DFT results

| crystal | symmetry | case | functional | remark | result |
|---|---|---|---|---|---|
| tetragonal Ta2RuPdSn2 | I-42d, tetragonal | - | DFT-PBEsol | doubtful | directionally averaged hole effective mass (harmonic mean) 0.971 m_0 |
| monoclinic In4S3Se3 | Pm, monoclinic | - | r2SCAN+D3(BJ) | - | directionally averaged hole effective mass (harmonic mean) 0.635 m_0 |
| monoclinic Bi3As5Se12 | Pm, monoclinic | - | DFT (r2SCAN) | - | directionally averaged hole effective mass (harmonic mean) 1.087 m_0 |
| rhombohedral LiVSe2 | R3m, rhombohedral | - | DFT-PBEsol | - | directionally averaged hole effective mass (harmonic mean) 1.274 m_0; arithmetic mean of the Voigt and Reuss shear moduli 48.58 GPa; VRH-averaged elastic modulus E 118.3 GPa; single-crystal elastic constant C11 158.1 GPa; single-crystal elastic constant C12 39.46 GPa |
| monoclinic Ba2In2O5 | C2/m, monoclinic | - | hybrid DFT (HSE06) | - | directionally averaged hole effective mass (harmonic mean) 1.351 m_0 |
| Ba2SiSeS4 | Cm | - | DFT (r2SCAN) | doubtful | directionally averaged hole effective mass (harmonic mean) 1.105 m_0 |
| monoclinic Bi2Sb2S3Te3 | Pm, monoclinic | - | DFT (LDA) | doubtful: the gap is so narrow that the bands may be inverted | directionally averaged hole effective mass (harmonic mean) 0.197 m_0 |
| monoclinic Mg4NbSbAs6 | Cm, monoclinic | - | HLE17 | - | directionally averaged hole effective mass (harmonic mean) 1.151 m_0; median energy of optical transitions 2.909 eV |
| monoclinic SnGeSb4Te8 | C2/m, monoclinic | - | DFT (LDA) | doubtful: the gap is so narrow that the bands may be inverted | directionally averaged hole effective mass (harmonic mean) 0.081 m_0 |
| rhombohedral BiAsSe3 | R3m, rhombohedral | - | r2SCAN+rVV10 | - | directionally averaged hole effective mass (harmonic mean) 0.715 m_0 |
| monoclinic Cs2PbBr4 | C2/m, monoclinic | - | r2SCAN+D3(BJ) | - | directionally averaged hole effective mass (harmonic mean) 2.167 m_0 |
| monoclinic LuAlTa2O8 | P2, monoclinic | - | DFT (r2SCAN) | - | directionally averaged hole effective mass (harmonic mean) 1.711 m_0; arithmetic mean of the Voigt and Reuss shear moduli 71.77 GPa; VRH-averaged elastic modulus E 192.7 GPa; ν (Hill average) 0.343; vL (polycrystal) 5.958 km s⁻¹; shear sound speed (polycrystalline) 2.915 km s⁻¹ |
| monoclinic CaTlBr3 | P2_1/m, monoclinic | 2D slab, 1-layer slab | r2SCAN+rVV10 | doubtful | directionally averaged hole effective mass (harmonic mean) 8.121 m_0 |
| Cs2SrSn2S4 | C2/m | - | DFT (r2SCAN) | - | directionally averaged hole effective mass (harmonic mean) 0.673 m_0 |
| monoclinic KSnFI2 | P2_1/m, monoclinic | 2D slab, 1-layer slab | r2SCAN+D3(BJ) | - | directionally averaged hole effective mass (harmonic mean) 0.696 m_0 |
| rhombohedral RhTeBr | R3m, rhombohedral | - | HISS | - | directionally averaged hole effective mass (harmonic mean) 0.994 m_0 |